With r2SCAN+rVV10, we obtain for ordered Hf0.5Ti0.5S3 (P-1) a computed band-gap energy of 0.9 eV.
With DFT-HSE06, we obtain for ordered Cs0.25K0.5Li0.25Ge0.75Si0.25 (Pnma) a computed minimum vertical gap between the valence and conduction bands of 1.93 eV and a computed E_g (with SOC) of 1.85 eV.
With DFT-PBEsol, we obtain for CaSc2Si2 (Cmce) an average volume per atom of 21 A^3/atom.
With r2SCAN+rVV10, we obtain for ZnAl2TaS6 (I41md) a ΔH_f of -1.1 eV per atom.
Calculations on Cu2Ga2TaSe5 (P1) with r2SCAN+rVV10 yield a magnetization M of 0.0 Bohr magnetons per atom.
Calculations on MnBe4Al (P63mc) with DFT-r2SCAN yield a ΔH_f of -0.2 eV per atom.
Calculations on antifluorite beryllium carbide(1 1 1) with DFT-r2SCAN yield a valence band maximum below the vacuum level of 3.5 eV.
Calculations on Au2Si3Bi (C2/m) with DFT-r2SCAN yield a crystallographic density D_x of 8.87 g/cm3, a decomposition energy ΔE_d (compound minus competing phases) of 43 meV atom⁻¹, a cohesive energy E_c of 3.82 eV per atom and a N(E_F) of 0.23 per eV per atom.
With DFT-r2SCAN, we obtain for Y2Ge (I212121) a crystallographic density D_x of 5.29 g/cm3, a decomposition energy ΔE_d (compound minus competing phases) of 33 meV atom⁻¹, a cohesive energy E_c of 4.83 eV per atom and a N(E_F) of 0.52 per eV per atom.
With r2SCAN+rVV10, we obtain for Ti2MoAs5 (C2/m) (non-spin-polarized) a crystallographic density D_x of 6.43 g/cm3, a cohesive energy E_c of 4.41 eV per atom and a N(E_F) of 0.591 per eV per atom.
With DFT-HSE06, we obtain for NiRuTaO6 (Cmmm) a site magnetic moment (max.) of 1.69 μ_B, a saturation magnetisation μ_0M_s of 0.12 T and an E(lowest non-FM order) − E(FM) of -75 meV per magnetic atom.
Calculations on the (101) surface of AgCuAl2S4 (Pc) with DFT-r2SCAN yield a specific surface energy of 0.6 J m-2.